DFT results

transition-state theory with Eckart tunneling on PW6B95-D3(BJ)//ωB97X-D3(BJ) predicts that the gas-phase oxidative addition of CH3OH to CoCl2 to form CoH(CH3O)Cl2 (remark: the same calculation in ωB97M-V missed its lab check on rates; needs a change of spin, so may be far slower; may be far slower at low pressure; a path in another spin may be far faster) has a log10 of the rate constant in cm³ molecule⁻¹ s⁻¹ (100 °C, doublet path, high-pressure limit) of -48.8, a log10 of the rate constant in cm³ molecule⁻¹ s⁻¹ (200 °C, doublet path, high-pressure limit) of -41.3, a log10 of the rate constant in cm³ molecule⁻¹ s⁻¹ (300 °C, doublet path, high-pressure limit) of -36.4 and a log10 of the rate constant in cm³ molecule⁻¹ s⁻¹ (400 °C, doublet path, high-pressure limit) of -32.8.
r2SCAN gives the point defect Ar_{i} in Mg1 O2 Zn1 in Pmc21, orthorhombic (an ordered alloy) a Bader charge of the Ar atom (defect charge 0) of -0.09 e.
LAK on r2SCAN geometries gives an O atom (bonded to 2 In and 2 Ga; 2.71 Å from the defect) at interstitial H (charge -1; as H on metal; nearest metals Zn at 1.6 Å, Ga at 1.8 Å, Ga at 2.6 Å, Ga at 3.2 Å and In at 3.2 Å) in amorphous oxide with a metal composition of In:Ga:Zn = 1:2:1 (remark: such values missed their lab check; a learned potential made the glass; usually not the lowest form at this charge; includes a lasting rearrangement of the glass; the sign means little, as η is near 1) a quadrupole coupling C_Q of ¹⁷O of -3.60 MHz.
DD-PBE0 on HSE06 geometries predicts that Mg on Al's site next to Y on Al's site in α-Al2O3 in R-3c (charge +2, spin 3/2, about C1 symmetry, nucleus: Mg with 5 O at 1.89 to 2.41 Å, part of the defect, 2.52 Å from the atom with the most spin) has a quadrupole coupling eQVzz/h of ²⁵Mg of 16.5 MHz and a net spin on the atom (in its Voronoi cell) of -0.001 electrons.